First-principles data

Ga₂AlBN₄ (P-42m), neutral N vacancy defect, supercell of 32 atoms
functional: vdW-DF-cx
total spin magnetic moment of the cell: 0.999 μB
highest spin moment of any atom: 0.197 μB

GeS₂ (I-42d), Be-on-Ge substitution, 1/10 substitution
functional: GGA-PBEsol
substitutional energy: 1.34 eV

MnFe5Pd2 (Pmmm), neutral Pd vacancy, 32-atom cell, from the pure elements
functional: GGA-PBEsol
defect formation enthalpy ΔHf: 1.84 eV

Ti₂AgAl₃ (R-3m), Sn-on-Al substitution, 1/12 substitution
functional: SevenNet-l3i5 (machine-learned potential)
substitutional energy: 0.88 eV